Q: What does the Bethe-Salpeter equation (on r2SCAN's bands) give for B₃ON₂F (space group Pmmn)?
A: The Eb^BSE (lowest singlet exciton) is 1.540 eV, the energy separation from S1 to the first bright excitonic state is 37 meV, the offset above S1 of the lowest singlet exciton that is not optically dark is 37 meV, the total oscillator strength density of the lowest-lying bright exciton is 10.41 per nm³, the lowest bright exciton oscillator strength for optimally polarised light is 31.2 per nm³ and the singlet–triplet energy gap ΔEST is 156.9 meV.

Q: What does the Bethe-Salpeter equation (on r2SCAN's bands) give for ordered In₀.₅Ga₀.₅F₃ (space group R-3) (gap: HSE06)?
A: The Eb^BSE (lowest singlet exciton) is 1.295 eV, the energy separation from S1 to the first bright excitonic state is 155 meV, the offset above S1 of the lowest singlet exciton that is not optically dark is 155 meV, the total oscillator strength density of the lowest-lying bright exciton is 1.41 per nm³, the lowest bright exciton oscillator strength for optimally polarised light is 2.1 per nm³ and the singlet–triplet energy gap ΔEST is 270.3 meV.